Simulation summary

Calculations on monoclinic AuYO2 in C2/m (on the lattice of AuBiO2) with r2SCAN (remark: doubtful) yield a hole mass (harmonic mean over directions) of 0.678 m_e.